Computed values

LAK on r2SCAN geometries predicts that an O atom (bonded to 2 Ga and 2 Zn; 3.12 Å from the defect) (the lower in coupling of 2 such) at an O vacancy holding two H (charge 0; as two H on metals; the missing O was bonded to 2 Ga and 1 Zn; nearest metals Ga at 1.8 Å, Ga at 1.9 Å, Zn at 2.4 Å, Zn at 2.6 Å and Ga at 3.4 Å) in amorphous ternary oxide containing gallium and zinc in a mole ratio of 1 to 1 (remark: such values missed their lab check; a learned potential made the glass; includes a lasting rearrangement of the glass; the sign means little, as η is near 1) has a C_Q (e²qQ/h) of ¹⁷O of -2.77 MHz.

r2SCAN predicts that an O atom (bonded to 2 In and 2 Zn; 3.81 Å from the defect) at an O vacancy holding one H (charge +1; as H on metal; the missing O was bonded to 2 In, 1 Ga and 1 Zn; nearest metals In at 2.0 Å, In at 2.1 Å, Ga at 2.7 Å, Zn at 2.9 Å and Zn at 3.0 Å) in In-Ga-Zn oxide (amorphous, 3:2:1 metal atomic ratio) (remark: such values missed their lab check; a learned potential made the glass) has a C_Q (e²qQ/h) of ¹⁷O of 2.27 MHz and a ηQ of 0.09.